DFT results

LiScSi2O6 (space group P21/c) by DFT-r2SCAN => electron effective mass for density of states calculations 9.9 m₀, effective conduction band density of states (300 K) 7.8e+20 cm⁻³, E_CB2 − E_CB1 0.00 eV, effective mass of a hole (m*_h) 6.0 m₀, hole density-of-states effective mass 6.5 m₀, effective valence band density of states (300 K) 4.1e+20 cm⁻³
rhombohedral CaPd(BO3)2 (space group R-3, No. 148) by DFT-r2SCAN => electron effective mass for density of states calculations 11 m₀, effective conduction band density of states (300 K) 9.3e+20 cm⁻³, E_CB2 − E_CB1 0.17 eV, effective mass of a hole (m*_h) 2.4 m₀, hole density-of-states effective mass 8.2 m₀, effective valence band density of states (300 K) 5.9e+20 cm⁻³
monoclinic Cs2TlPb2F7 (space group C2/m, No. 12) by DFT-r2SCAN => electron effective mass for density of states calculations 2.1 m₀, effective conduction band density of states (300 K) 7.6e+19 cm⁻³, E_CB2 − E_CB1 0.48 eV, effective mass of a hole (m*_h) 1.2 m₀, hole density-of-states effective mass 1.2 m₀, effective valence band density of states (300 K) 3.5e+19 cm⁻³
WTe2 (space group P-6m2) by r2SCAN+rVV10 => electron effective mass for density of states calculations 1.7 m₀, effective conduction band density of states (300 K) 5.7e+19 cm⁻³, E_CB2 − E_CB1 0.00 eV, effective mass of a hole (m*_h) 0.73 m₀, hole density-of-states effective mass 1.2 m₀, effective valence band density of states (300 K) 3.3e+19 cm⁻³